Calculated properties

| Compound | Symmetry | Case | Functional | Result |
|---|---|---|---|---|
| antiperovskite Sc3InN | - | - | WC | density of states within about 0.4 eV of the Fermi level 0.459 states/eV per atom |
| CaAu3Ga2 intermetallic | Cmmm | - | rVV10 | density of states within about 0.4 eV of the Fermi level 0.362 states/eV per atom |
| Ti8Si5C | I-4 | - | r2SCAN+D3(BJ) | density of states within about 0.4 eV of the Fermi level 0.611 states/eV per atom |
| MgMnPt2 | Pmmm | at 4.5 GPa | LDA | density of states within about 0.4 eV of the Fermi level 0.452 states/eV per atom; largest spin moment on one atom 3.509 μB |
| Ru4Ni2Al3Ga3 | I4/mmm | - | OFR2 | density of states within about 0.4 eV of the Fermi level 0.576 states/eV per atom; energy of mixing from Ru2NiAl3 and Ru2NiGa3 in the P4/mmm structure -0.037 meV/atom |
| Ti3MoCuNi | I4/mmm | -1% biaxial strain in the (110) plane | PBEsol | density of states within about 0.4 eV of the Fermi level 1.077 states/eV per atom; energy relative to the unstrained cell 1.622 meV/atom; mean in-plane stress, positive in tension -1.861 GPa |
| rubidium iridium arsenide RbIr2As2 | I4/mmm | - | optB88-vdW | density of states within about 0.4 eV of the Fermi level 0.327 states/eV per atom |
| Cd3HgSn4S4 | Cm | +2% uniaxial strain along [001], other dimensions held | r2SCAN | density of states within about 0.4 eV of the Fermi level 0.198 states/eV per atom |
| CrMoPt4 | P4/mmm | - | BLYP | density of states within about 0.4 eV of the Fermi level 0.893 states/eV per atom |
| tantalum tungsten molybdenum sulfide TaWMo2S8 | P3m1 | constrained to the TaWV2S8 lattice | r2SCAN+D3(BJ) | density of states within about 0.4 eV of the Fermi level 0.176 states/eV per atom |
| iridium aluminum oxide IrAlO4 | I4_1md | - | LDA | density of states within about 0.4 eV of the Fermi level 0.304 states/eV per atom |
| NiSn intermetallic | P6_3/mmc | - | BLYP | density of states within about 0.4 eV of the Fermi level 0.512 states/eV per atom |
| Ga2Al4N3As3 | Cm | -0.8% uniaxial strain along [100] | TM | density of states within about 0.4 eV of the Fermi level 0.066 states/eV per atom |
| cobalt germanide CoGe2 | Cmce | - | MN12-SX | density of states within about 0.4 eV of the Fermi level 0.287 states/eV per atom |
| ordered TaPTe0.5Se0.5 | C2 | - | TPSS | density of states within about 0.4 eV of the Fermi level 0.418 states/eV per atom |
| cadmium indium palladium silicide CdInPd3Si | R3m | - | HSE03 | density of states within about 0.4 eV of the Fermi level 0.350 states/eV per atom |